Be2CdZnTe2Se2 in Cm, No. 8 by revPBE+D3 -> me* 0.17 mₑ
LiTaO3 in R-3c by RPBE (remark: doubtful) -> me* 0.64 mₑ
NbCoPb in F-43m, No. 216 by GGA-PBEsol -> me* 1.35 mₑ
Sn5S9Se in Cm, No. 8, free-standing 2D crystal, thickness 1 layer by PBE+D3(BJ) (remark: doubtful) -> me* 0.37 mₑ
Hg2MgZn3Se6 in P1, No. 1 by GGA-PBEsol -> me* 0.06 mₑ
Ga2TeSe in P63mc, No. 186 by PBE+D3(BJ) -> me* 0.09 mₑ
Cd4HgTe5 in Imm2, No. 44 by GGA-PBEsol (remark: doubtful: the gap is so narrow that the bands may be inverted) -> me* 0.03 mₑ
Sn3S2Se4 in C2/m by PBE+D3(BJ) -> me* 0.30 mₑ
InTeI in P21/c, No. 14, free-standing 2D crystal, thickness 1 layer by r²SCAN+D3(BJ) -> me* 1.17 mₑ
RbAgIn2Br8 in P-1 by PBEsol+D3(BJ) -> me* 0.34 mₑ
zirconium titanate in I41md, No. 109 by GGA-PBEsol -> me* 1.12 mₑ
MgZnSe2 in R3m, No. 160 by RPBE -> me* 0.15 mₑ